Computed values

[optB88-vdW on rev-vdW-DF2 geometries] adsorbate-free Al(111) surface, ordered monolayer of the phosphonic acid C7H9O3P (R-PO(OH)2 → RPO3H* + ½ H2, R = benzyl) (remark: not checked against measurements; a thicker slab binds a little more weakly; a small difference, which magnifies errors): energy change per molecule added on taking the packing density from 3.63 to 4.15 per nm² (negative if energy is released) = -2.8 eV, energy change per molecule added on taking the packing density from 4.15 to 4.84 per nm² (negative if energy is released) = -2.2 eV
[r2SCAN+rVV10 on rev-vdW-DF2 geometries] adsorbate-free Nb(110) surface, ordered monolayer of the thiol C6H6S (R-SH → RS* + ½ H2, R = phenyl) (remark: not checked against measurements; a small difference, which magnifies errors; at one density or more, a ring has leant over, and binds through its carbons): energy change per molecule added on taking the packing density from 3.72 to 4.34 per nm² (negative if energy is released) = -1.2 eV
[BEEF-vdW on rev-vdW-DF2 geometries] adsorbate-free Ni(111) surface, ordered monolayer of the carboxylic acid C7H5F9O2 (R-COOH → RCOO* + ½ H2, R = 1H,1H,2H,2H-perfluorohexyl) (remark: not checked against measurements; a small difference, which magnifies errors): energy change per molecule added on taking the packing density from 2.40 to 2.75 per nm² (negative if energy is released) = -0.6 eV, energy change per molecule added on taking the packing density from 2.75 to 3.21 per nm² (negative if energy is released) = -1.9 eV
[BEEF-vdW on rev-vdW-DF2 geometries] clean β-Mo2N (001) surface, ordered monolayer of the amine C4H11N (R-NH2 → RNH2*, R = butyl) (remark: not checked against measurements; r2SCAN+rVV10's magnetism here may be an artefact; the uncoated surface has a lower, rebuilt form; a small difference, which magnifies errors): energy change per molecule added on taking the packing density from 3.69 to 5.54 per nm² (negative if energy is released) = -0.5 eV
[optB88-vdW on rev-vdW-DF2 geometries] bare rutile SnO2(110), ordered monolayer of the phosphonic acid C11H26NO3P (R-PO(OH)2 → RPO3H* + H*, R = 11-aminoundecyl, H* on a surface anion) (remark: not checked against measurements; sensitive to the slab's thickness; a small difference, which magnifies errors; at one density or more, a proton has passed between the heads, so the equation gives their average form; at one density or more, protons moved, so the layer isn't quite the equation's product): energy change per molecule added on taking the packing density from 2.33 to 3.11 per nm² (negative if energy is released) = -3.8 eV
[optB88-vdW on rev-vdW-DF2 geometries] bare Ta(110), ordered monolayer of the carboxylic acid C7H6O2 (R-COOH → RCOO* + ½ H2, R = phenyl) (remark: not checked against measurements; a small difference, which magnifies errors; at one density or more, a carboxylate has bent over, and binds through its carbon too): energy change per molecule added on taking the packing density from 3.72 to 4.35 per nm² (negative if energy is released) = -3.4 eV, energy change per molecule added on taking the packing density from 4.35 to 5.21 per nm² (negative if energy is released) = -1.1 eV
[r2SCAN+rVV10 on rev-vdW-DF2 geometries] adsorbate-free W(110) surface, ordered monolayer of the carboxylic acid C13H10O2 (R-COOH → RCOO* + ½ H2, R = biphenyl-4-yl) (remark: not checked against measurements; a small difference, which magnifies errors; at one density or more, a carboxylate has bent over, and binds through its carbon too): energy change per molecule added on taking the packing density from 3.54 to 4.04 per nm² (negative if energy is released) = -2.6 eV
[rev-vdW-DF2] bare monoclinic ZrO2(-111), ordered monolayer of the thiol C11H22S (R-SH → RS* + H*, R = undec-10-enyl, H* on a surface anion) (remark: not checked against measurements; a small difference, which magnifies errors; at one density or more, protons moved, so the layer isn't quite the equation's product): energy change per molecule added on taking the packing density from 2.25 to 4.51 per nm² (negative if energy is released) = -1.5 eV
[rev-vdW-DF2] clean TiN(100) surface, ordered monolayer of the alcohol C18H38O (R-OH → RO* + ½ H2, R = octadecyl) (remark: not checked against measurements; a small difference, which magnifies errors): energy change per molecule added on taking the packing density from 3.20 to 3.74 per nm² (negative if energy is released) = -3.1 eV, energy change per molecule added on taking the packing density from 3.74 to 4.48 per nm² (negative if energy is released) = -2.8 eV
[r2SCAN+rVV10 on rev-vdW-DF2 geometries] adsorbate-free Pt(111) surface, ordered monolayer of the sulfonic acid C12H26O3S (R-SO3H → RSO3* + ½ H2, R = dodecyl) (remark: not checked against measurements; a small difference, which magnifies errors; at one density or more, includes a rearrangement of the surface): energy change per molecule added on taking the packing density from 3.75 to 4.28 per nm² (negative if energy is released) = -1.9 eV, energy change per molecule added on taking the packing density from 4.28 to 5.00 per nm² (negative if energy is released) = -1.4 eV
[r2SCAN+rVV10 on rev-vdW-DF2 geometries] bare tetragonal SrTiO3(001), TiO2-ended, ordered monolayer of the amine C6H7N (R-NH2 → RNH2*, R = phenyl) (remark: not checked against measurements; a small difference, which magnifies errors; at one density or more, not every molecule is bonded to the surface): energy change per molecule added on taking the packing density from 3.30 to 4.95 per nm² (negative if energy is released) = -0.8 eV
[r2SCAN+rVV10 on rev-vdW-DF2 geometries] bare WC(0001), ending in W, ordered monolayer of the carboxylic acid C7H6O2 (R-COOH → RCOO* + ½ H2, R = phenyl) (remark: not checked against measurements; a small difference, which magnifies errors; at one density or more, a carboxylate has bent over, and binds through its carbon too; at one density or more, a ring has leant over, and binds through its carbons): energy change per molecule added on taking the packing density from 3.42 to 3.90 per nm² (negative if energy is released) = -8.1 eV, energy change per molecule added on taking the packing density from 3.90 to 4.55 per nm² (negative if energy is released) = 0.2 eV
[BEEF-vdW on rev-vdW-DF2 geometries] bare rutile GeO2(110), ordered monolayer of the thiol C10H5F17S (R-SH → RS* + H*, R = 1H,1H,2H,2H-perfluorodecyl, H* on a surface anion) (remark: not checked against measurements; sensitive to the slab's thickness; a small difference, which magnifies errors): energy change per molecule added on taking the packing density from 2.24 to 2.80 per nm² (negative if energy is released) = -2.5 eV, energy change per molecule added on taking the packing density from 2.80 to 3.74 per nm² (negative if energy is released) = -0.3 eV
[optB88-vdW on rev-vdW-DF2 geometries] clean RuAl(110) surface, ordered monolayer of the phosphonic acid C12H27O3P (R-PO(OH)2 → RPO3H* + ½ H2, R = dodecyl) (remark: not checked against measurements; r2SCAN+rVV10's magnetism here may be an artefact; a small difference, which magnifies errors): energy change per molecule added on taking the packing density from 3.19 to 3.99 per nm² (negative if energy is released) = -3.2 eV
[BEEF-vdW on rev-vdW-DF2 geometries] Ge(111) with every atop Ge site capped by one H atom, ordered monolayer of the alkyne C10H18 (Ge-H* + R-C≡CH → Ge-CH=CHR*, R = octyl) (remark: not checked against measurements; a small difference, which magnifies errors): energy change per molecule added on taking the packing density from 3.61 to 4.81 per nm² (negative if energy is released) = -2.3 eV
[r2SCAN+rVV10 on rev-vdW-DF2 geometries] (-111) face of bare monoclinic HfO2, ordered monolayer of the carboxylic acid C7H5F9O2 (R-COOH → RCOO* + H*, R = 1H,1H,2H,2H-perfluorohexyl, H* on a surface anion) (remark: not checked against measurements; a small difference, which magnifies errors): energy change per molecule added on taking the packing density from 2.29 to 3.44 per nm² (negative if energy is released) = -2.4 eV